Calculated properties

| crystal | system | functional | remark | Bader atomic charge Q(Ne) [e] | max. glass-atom displacement [Å] | glass-network distortion energy ΔE_dist [eV] | residual deformation energy of the host after guest removal [eV] |
|---|---|---|---|---|---|---|---|
| Zr₂Al₂O₇ glass | one Ne atom, at one cell's bottleneck, in a ring of 4 Al, 1 Zr and 5 O atoms, centred 1.46 Å from the nearest atom of the undisturbed glass, closest contact Ne to O 2.18 Å, at the transition state | r2SCAN+rVV10 | a learned potential made the glass; bonds of the glass change | -0.07 | 1.26 | 1.58 | 0.95 |